[RPBE ΔSCF on r²SCAN+rVV10 geometries] bare RuAl (110) substrate, As atom (in AsH; bonded to H, and to 2 Ru and Al of the surface) of reacted AsH3 (split into AsH (on Al and Ru) and 2 × H (on Ru)), coverage 1.00 per nm² (remark: not checked against measurements; other products may be lower): core-level As 3d5/2 binding-energy shift (relative to As bonded to 3 H in gaseous AsH3, after adding the adsorbate-free surface's work function) = -3.74 eV
[PBEsol ΔSCF on r²SCAN+rVV10 geometries] bare NiAl(110), As atom (bonded to 3 H, and to Ni of the surface) of intact adsorbed AsH3, coverage 1.08 per nm² (remark: not checked against measurements; at best metastable, as a reacted form is lower): core-level As 3d5/2 binding-energy shift (relative to As bonded to 3 H in gaseous AsH3, after adding the adsorbate-free surface's work function) = -1.54 eV
[HSE06 ΔSCF on r²SCAN+rVV10 geometries] bare GaAs (110) substrate, surface As atom (bonded to 3 Ga, and to Ga of the adsorbate; 0.2 Å below the adsorbate-free surface's top heavy atom) beside reacted GaMe3 (split into C2H6Ga (on As) and CH3 (on Ga)), coverage 0.74 per nm² (remark: its lab check passed, but had no case like this; other products may be lower): core-level As 3d5/2 binding-energy shift (relative to the substrate's own line) = 0.19 eV
[RPBE ΔSCF on r²SCAN+rVV10 geometries] gaseous tris(dimethylamino)arsine (As(NMe2)3), As atom (bonded to 3 N), isolated molecule (remark: its lab check passed, but lacked some of these elements): core-level As 3d5/2 binding-energy shift (relative to As bonded to 3 H in gaseous AsH3) = -0.92 eV
[r²SCAN ΔSCF on r²SCAN+rVV10 geometries] bare In0.5Ga0.5As (110) substrate, surface As atom (bonded to Ga and 2 In; level with the surface's top heavy atom; one of 3 alike) (remark: its lab check passed, but had no case like this; the alloy is an ordered stand-in): core-level As 3d5/2 binding-energy shift (relative to the substrate's own line) = -0.18 eV, initial-state part of the As 3d5/2 shift (relative to the substrate's own line) = -0.22 eV, final-state (screening) part of the As 3d5/2 shift (relative to the substrate's own line) = 0.04 eV
[PBEsol ΔSCF on r²SCAN+rVV10 geometries] bare Rh(111), As atom (bonded to 3 H, and to Rh of the surface) of intact adsorbed AsH3, coverage 1.01 per nm² (remark: not checked against measurements; at best metastable, as a reacted form is lower): core-level As 3d5/2 binding-energy shift (relative to As bonded to 3 H in gaseous AsH3, after adding the adsorbate-free surface's work function) = -1.25 eV
[r²SCAN ΔSCF on r²SCAN+rVV10 geometries] p(2×2) asymmetric-dimer reconstruction of clean Ge(100), As atom (in AsH2; bonded to 2 H, and to Ge of the surface) of reacted AsH3 (split into AsH2 (on Ge) and H (on Ge)), coverage 0.78 per nm² (remark: not checked against measurements; other products may be lower): core-level As 3d5/2 binding-energy shift (relative to As bonded to 3 H in gaseous AsH3) = -2.86 eV, initial-state part of the As 3d5/2 shift (relative to As bonded to 3 H in gaseous AsH3) = 0.00 eV, final-state (screening) part of the As 3d5/2 shift (relative to As bonded to 3 H in gaseous AsH3) = -2.86 eV
[r²SCAN ΔSCF on r²SCAN+rVV10 geometries] bare NiSi(010), in the setting Pnma, whose b is the shortest axis, As atom (in AsH; bonded to H, and to Si and 2 Ni of the surface) of reacted AsH3 (split into AsH (on Ni and Si) and 2 × H (on Si)), coverage 0.89 per nm² (remark: not checked against measurements; the thin slab distorts; the surface is metastable, as it has a lower form; other products may be lower): core-level As 3d5/2 binding-energy shift (relative to As bonded to 3 H in gaseous AsH3, after adding the adsorbate-free surface's work function) = -3.32 eV, initial-state part of the As 3d5/2 shift (relative to As bonded to 3 H in gaseous AsH3, after adding the adsorbate-free surface's work function) = 0.70 eV, final-state (screening) part of the As 3d5/2 shift (relative to As bonded to 3 H in gaseous AsH3, after adding the adsorbate-free surface's work function) = -4.02 eV
[RPBE ΔSCF on r²SCAN+rVV10 geometries] Ru(0001), with a quarter layer of O in hcp hollows (2×2), As atom (bonded to 3 H, and to Ru of the surface) of intact adsorbed AsH3, coverage 0.99 per nm² (remark: not checked against measurements; at best metastable, as a reacted form is lower): core-level As 3d5/2 binding-energy shift (relative to As bonded to 3 H in gaseous AsH3, after adding the adsorbate-free surface's work function) = -1.53 eV
[HSE06 ΔSCF on r²SCAN+rVV10 geometries] amorphous HfO2 with 6.7 OH groups/nm², As atom (bonded to 3 H, and to Hf of the surface) of intact adsorbed AsH3, coverage 0.84 per nm² (remark: not checked against measurements; one small patch, and a learned potential made the glass): core-level As 3d5/2 binding-energy shift (relative to As bonded to 3 H in gaseous AsH3) = -1.10 eV
[PBEsol ΔSCF on r²SCAN+rVV10 geometries] W(110) (clean surface), As atom (bonded to 4 W of the surface) of reacted AsH3 (split into As (on W) and 3 × H (on W)), coverage 0.88 per nm² (remark: not checked against measurements; other products may be lower): core-level As 3d5/2 binding-energy shift (relative to As bonded to 3 H in gaseous AsH3, after adding the adsorbate-free surface's work function) = -3.59 eV
[HSE06 ΔSCF on r²SCAN+rVV10 geometries] bare InAs (110) substrate, surface As atom (bonded to 3 In; level with the surface's top heavy atom; one of 6 alike): core-level As 3d5/2 binding-energy shift (relative to the substrate's own line) = -0.14 eV
[PBEsol ΔSCF on r²SCAN+rVV10 geometries] Cu(111) (clean surface), As atom (bonded to 3 H, and to Cu of the surface) of intact adsorbed AsH3, coverage 1.14 per nm² (remark: not checked against measurements): core-level As 3d5/2 binding-energy shift (relative to As bonded to 3 H in gaseous AsH3, after adding the adsorbate-free surface's work function) = -1.40 eV